Compound  Case  Method  Remark  Distance between the attacked Si and the leaving H [angstrom]  Distance between the attacked Si and the Br of the molecule [angstrom]  r(Br_mol···H_transferred) [angstrom]  Leaving-H to transferred-H distance [angstrom]
amorphous hydrogenated silicon-rich nitride (SiN:H) with 13 atomic percent hydrogen (simulation cell Si52N56H16)  reaction Si-H + HBr → Si-Br + H2 of one molecule with one Si-H bond, at one 1.48 Å bond picked for a low transition state, with the attacked Si bonded to 1 H and 3 N, and the leaving H to 1 Si, with the molecule beside it, before it reacts  r2SCAN+rVV10  the glass is a bond-switching model  1.48  3.73  1.48  2.91